1. monoclinic Sn4Ge10SiC (Pm, monoclinic): PET-OMAD-S (machine-learned potential) (remark: doubtful: the cell and its end members may not have kept one structure) Sn2Ge5Si–Sn2Ge5C mixing energy (Pm endmembers as reference) -60.61 meV atom⁻¹